Computed values

LAK on r²SCAN geometries predicts that an O atom (bonded to 3 In and 1 Zn at 2.16 to 2.28 Å) in a-InZnO (In:Zn = 1:3) (melt-quench model no. 4, without defects) (remark: such values missed their lab check; a learned potential made the glass) has a ¹⁷O NMR quadrupolar coupling parameter C_Q of -2.20 MHz.
a collision-limit estimate on CCSD(T)//PBE0-D3(BJ) gives the gas-phase reaction [ZnCl(NEt2)]2 → 2 ZnCl(NEt2) (remark: not checked against measurements) a common logarithm of an upper bound on the high-pressure-limit rate constant in s⁻¹ at 200 °C of -1.6, a common logarithm of an upper bound on the high-pressure-limit rate constant in s⁻¹ at 300 °C of 2.1 and a common logarithm of an upper bound on the high-pressure-limit rate constant in s⁻¹ at 400 °C of 4.7.
HSE06 on r²SCAN+rVV10 geometries predicts that Sb-doped zinc-blende AlN (25% of cations replaced) (zero external stress, random alloy modelled by one Al36Sb12N48 SQS) (remark: this method missed its lab check) has a calculated energy gap (counting any defect levels) of 1.3 eV.
r²SCAN gives Pt (No. 225) (under (001)[100] shear, all other stress components relaxed) (remark: not checked against measurements; a lower, probably false magnetic state was set aside; so low a stress is rough, and there may be a later peak; sensitive to the electronic smearing) a critical engineering shear strain at the stress peak of 4.7 %.